* calcium gadolinium aluminum oxide (CaGdAlO4) (Cmc21): DFT (PBE) average volume per atom 12 Å^3/atom
* iridium vanadium fluoride (IrVF6) (R-3): r2SCAN+U E_form -2.4 eV/atom
* NaB2F7 (P21): hybrid DFT (HSE06) theoretical minimum direct energy gap 10.48 eV
* Co3Cu intermetallic (P63/mmc): DFT (r2SCAN) magnetization M 1.4 μB per atom
* Hg3SbAsS3 (P3): r2SCAN+rVV10 magnetization M 0.0 μB per atom
* lithium magnesium tin sulfide (Li2MgSnS4) (P2/m): HSE06 with spin-orbit coupling difference between the direct and fundamental band gaps (HSE06+SOC) 0.28 eV, decrease in the HSE06 bandgap on including SOC 0.00 eV
* β′-AuZn: DFT (PBE) E_form -0.2 eV/atom [experiment: formation enthalpy = -46.1 kJ/mol (298 K)]
* double perovskite Ba2ScNbO6: r2SCANh theoretical band gap 4.1 eV
* RbBaBiSnTe4Se (Cmc21): r2SCAN+rVV10 shear modulus 12.1 GPa, tensile modulus 31.1 GPa
* wurtzite ZnSe (P63mc): G0W0 with the Wannier-Mott model (from r2SCAN) lowest zero-momentum exciton energy E_X (G0W0/BSE) 2.74 eV
* MnFe2SiN4 (Pmn21): DFT (r2SCAN) magnetization M 0.0 μB per atom
* ZrCr4P2 (P42/mnm): DFT (r2SCAN) largest site-resolved magnetic moment 2.00 μ_B, volume magnetization μ_0M 0.00 T, absolute value of the spin polarization at E_F 0.0 %, energy of the lowest non-ferromagnetic order relative to the ferromagnetic state -143 meV per magnetic atom
* nickel manganese fluoride (NiMnF6) (R-3): hybrid DFT (HSE06) theoretical band gap 3.8 eV
* cesium potassium phosphide (CsK2P) (F-43m): r2SCAN+rVV10 E_form -0.3 eV/atom
* sodium calcium phosphide (NaCaP) (F-43m), start: r²SCAN: GW (G0W0 from r2SCAN) theoretical band gap 3.1 eV
* barium technetium oxide (BaTcO3) (P63/mmc): DFT (r2SCAN) E_form -2.3 eV/atom
* Ba3GaS4Cl (Pnma): HSE06 under pressure (with r2SCAN+rVV10's cells and pressures) volume deformation potential a_V of the smallest direct HSE06 gap 0.05 eV
* lanthanum nickel antimonide (LaNiSb2) (P4/nmm): r2SCAN+rVV10 theoretical band gap 0.0 eV
* MnSbO4 (I41md): DFT (r2SCAN) largest site-resolved magnetic moment 3.42 μ_B, energy of the lowest non-ferromagnetic order relative to the ferromagnetic state 30.4 meV per magnetic atom
* W3P (I-4): DFT (r2SCAN) average volume per atom 15 Å^3/atom
* ScU3Sb2Te3 (P63/mcm): r2SCAN+rVV10 density ρ 9.40 g cm⁻³, energy above the convex hull of competing phases 73 meV/atom, cohesion energy 4.86 eV/atom, density of states at the Fermi level 0.31 per eV per atom
* barium manganese bismuth hydride (BaMnBiH) (R-3m): r2SCAN+rVV10 largest site-resolved magnetic moment 4.32 μ_B, volume magnetization μ_0M 0.00 T, energy of the lowest non-ferromagnetic order relative to the ferromagnetic state -188 meV per magnetic atom
* (C6H8O4)(Br2) (P-1): r2SCAN+D4 density ρ 2.00 g cm⁻³, energy above the convex hull of competing phases 274 meV/atom
* rhodium zirconium selenide (RhZr2Se6) (P-31m): DFT (r2SCAN) magnetization M 0.0 μB per atom
* Li2TiSiO5 (P-1): DFT (r2SCAN) shear modulus 84 GPa, tensile modulus 203 GPa
* sodium rhenium oxide (NaRe2O6) (P4/mmm): DFT (r2SCAN) E_form -1.8 eV/atom
* LuNi2In intermetallic (Fm-3m): DFT (r2SCAN) density ρ 10.52 g cm⁻³, energy above the convex hull of competing phases 52 meV/atom, cohesion energy 4.42 eV/atom, density of states at the Fermi level 0.58 per eV per atom
* sodium vanadium fluoride (NaVF3) (R-3): r2SCAN+U E_form -3.0 eV/atom
* cesium hafnium telluride (Cs2HfTe3) (Cmcm): hybrid DFT (HSE06) theoretical band gap 1.7 eV
* Ni2CrTiO6 (R3): DFT (r2SCAN) conduction band edge spin splitting 1.53 eV
* gadolinium nickel rhodium boride (GdNi2RhB) (P4/mmm): DFT (r2SCAN) average volume per atom 14 Å^3/atom
* sodium lutetium oxide (NaLuO2) (R-3m): hybrid DFT (HSE06) theoretical band gap 5.6 eV